{"formula": "tetragonal Au₄CuBi₄", "sg": "I-42m", "xc": "DFT (r2SCAN)", "volume per atom [Å3/atom]": 24}